{"formula": "OV", "sg": "P6₃/mmc", "case": "temperature: 300, grain: 20", "xc": "DFT-r2SCAN", "share of the heat-carrying phonons' scattering that is by four-phonon collisions at 300 K by the Boltzmann equation in r2SCAN [%]": 3.7, "free path beyond which half of the heat is carried at 300 K by the Boltzmann equation in r2SCAN [nm]": 115.8}
{"formula": "ordered CeTa₁.₅Nb₁.₅S₆", "sg": "R32", "case": "temperature: 300", "xc": "DFT-r2SCAN", "share of the heat-carrying phonons' scattering that is by four-phonon collisions at 300 K by the Boltzmann equation in r2SCAN [%]": 4.1, "free path beyond which half of the heat is carried at 300 K by the Boltzmann equation in r2SCAN [nm]": 75.2}